Simulation summary

HfCuAg₂ (No. 129) was studied in r²SCAN, where its average volume per atom equals 17.1 Å^3/atom. Within r2SCAN+U, MnScThO5 (Pbam) is found to have an average volume per atom of 12.6 Å^3/atom. Within r²SCAN, Sr₂VO₄F (No. 141) is found to have an average volume per atom of 18.2 Å^3/atom. Within r2SCAN+rVV10, gold monosulfide (No. 12) (NM calculation) is found to have an average volume per atom of 21.4 Å^3/atom. CuFeHf₂O₆ (No. 7) was studied in r2SCAN+U, where its average volume per atom equals 12.0 Å^3/atom. Ni₂VO₄ (No. 65) was studied in r2SCAN+U, where its average volume per atom equals 10.4 Å^3/atom. Within r²SCAN, BaCoTe₃ (No. 99) is found to have an average volume per atom of 33.3 Å^3/atom. Zn₂WO₅ (No. 2) was studied in r2SCAN+rVV10, where its average volume per atom equals 11.9 Å^3/atom. Within r²SCAN, ZnTa2O5 (P1) is found to have an average volume per atom of 13.8 Å^3/atom. Fe5Co2Al7 (P4/mmm) was studied in r²SCAN, where its average volume per atom equals 12.2 Å^3/atom. Within r2SCAN+rVV10, CuPtS₂ (No. 180) is found to have an average volume per atom of 16.5 Å^3/atom. Within r²SCAN, LiMg₂FeTe₄ (No. 121) is found to have an average volume per atom of 31.9 Å^3/atom.